compound & symmetry & system & theory & remark & result & measured \\
\hline
cubic Laves phase NbCo$_{2}$ & - & Sb substitutional on Co, doped with 6.25% antimony & r2SCAN+rVV10 & - & density of states within about 0.4 eV of the Fermi level 1.355 states/eV per atom & - \\
La$_{4}$AgAuSi$_{4}$ & No. 8 & - & DFT (r2SCAN) & - & density of states within about 0.4 eV of the Fermi level 0.630 states/eV per atom; energy of mixing from La2AgSi2 and La2AuSi2 in the C2/m structure 1.935 meV/atom & - \\
Ti$_{3}$AgAl$_{4}$ & No. 10 & - & DFT (PBEsol) & - & energy of formation -0.3 eV/atom & - \\
In$_{5}$N$_{3}$As$_{2}$ & No. 166 & - & DFT (r2SCAN) & - & lattice constant a 3.509 Å; lattice constant c 46.36 Å; density 7.717 g/cm³; mean distance to the nearest neighbour 2.500 Å; shortest distance between two atoms 2.386 Å & - \\
Zr$_{2}$TiTe$_{6}$ & No. 12 & - & DFT (LDA) & - & volume 28 Å³/atom & - \\
Mn$_2$YGeSi & - & film with its surfaces parallel to the (100) planes, thickness ≈ 8 Å, Cr substituted for the outermost Mn & DFT (r2SCAN) & - & density of states within about 0.2 eV of the Fermi level 0.651 states/eV per atom; spin polarisation near the Fermi level 22.17 %; largest spin moment on one atom 3.329 μB & - \\
Rb$_{2}$HgGeSe$_{4}$ & No. 82 & Sr substitutional on Rb (8-fold site), 1/8 substitution & hybrid DFT (HSE06) & - & substitution energy -0.3 eV & - \\
MgYTl & - & (10$\bar{1}$0) surface slab, ≈13-Å-thick layer & DFT (PBEsol) & - & density of states within about 0.2 eV of the Fermi level 0.635 states/eV per atom & - \\
SnS$_{2}$ & No. 227 & Cu substitutional on Sn, doped with 6.25% copper & hybrid DFT (HSE06) & doubtful & computed widest gap near the Fermi level 0.786 eV & SnS2 (P-3m1): band gap = 2.22 eV (single crystal, n-type, grown by chlorine vapor transport) \\
Ba2LaRuO6 & P-1 & Zr substituting for Ru, 1 in 4 & DFT (PBEsol) & not the ground state & net spin moment of the cell 8 μB; largest spin moment on one atom 1.456 μB & - \\
CoCl3 & P-31m & sheet, 2 layers & DFT (r2SCAN) & - & electron affinity 5.4 eV & - \\
Cd$_{2}$HgS$_{3}$ & No. 8 & neutral S vacancy (site 4 of 6), 36-atom supercell & hybrid DFT (HSE06) & - & computed widest gap near the Fermi level 2.128 eV; computed gap between filled and empty levels 2.128 eV & - \\
SrBiO3 & R3 & neutral Sr vacancy (site 2 of 2), 30-atom cell, from the pure elements & DFT (PBEsol) & doubtful: the cell isn't fully relaxed & defect formation energy 7.2 eV & - \\
MgCdHg2Se4 & P-1 & - & PET-OMat-S (machine-learned potential) & doubtful: it relaxed to a cell whose proportions differ from the given one's by over 8% & volume 29 Å³/atom & - \\
Fe$_{5}$Co$_{3}$ (100) & No. 139 & 5.9 Å slab & hybrid DFT (HSE06) & doubtful & work function 4.7 eV & - \\
Ti$_{7}$WSn$_{2}$C$_{4}$P$_{2}$ & No. 8 & closely spaced impurity pair & HISS & - & density of states within about 0.4 eV of the Fermi level 0.292 states/eV per atom & - \\
Heusler NbNi$_{2}$Sn (110) & - & 8.7 Å slab & DFT (PBEsol) & - & density of states within about 0.2 eV of the Fermi level 0.584 states/eV per atom & - \\
Ti$_{5}$Co$_{6}$Zn (001) & No. 71 & 6.2 Å slab & DFT (PBEsol) & - & density of states within about 0.2 eV of the Fermi level 0.818 states/eV per atom; largest spin moment on one atom 0.000 μB & - \\
V$_{3}$C & No. 62 & - & DFT (PBEsol) & - & density of states within about 0.4 eV of the Fermi level 0.804 states/eV per atom; shear modulus (Hill average) 89.21 GPa; Young's modulus (Hill average) 239.2 GPa; Poisson's ratio (Hill average) 0.341; longitudinal speed of sound in a polycrystal 7.590 km/s; transverse speed of sound in a polycrystal 3.730 km/s & - \\
TiAl$_{2}$ (010) & No. 59 & 5.6 Å slab & DFT (LDA) & doubtful: it includes the strain energy of another functional's geometry & surface energy 1.8 J/m2 & - \\
BaO$_{2}$F & No. 160 & S substitutional on O (4-fold site), 1/16 substitution & AM05 & - & density of states within about 0.4 eV of the Fermi level 0.637 states/eV per atom & - \\
MoPd$_{8}$ & No. 139 & - & DFT (r2SCAN) & - & lattice constant a 8.263 Å; lattice constant c 3.919 Å; density 11.76 g/cm³; mean distance to the nearest neighbour 2.697 Å; mean distance from Pd to its 12 nearest neighbours 2.765 Å & - \\
Cs$_{2}$Cu$_{6}$S$_{2}$TeSe & No. 8 & - & hybrid DFT (HSE06) & doubtful: it relaxed to a cell whose proportions differ from the given one's by over 8% & energy of formation -0.6 eV/atom & - \\
Au2AgZn4 & R-3m & (0001) surface, 13.8 Å film & r2SCAN+SOC & - & surface energy 0.9 J/m2 & - \\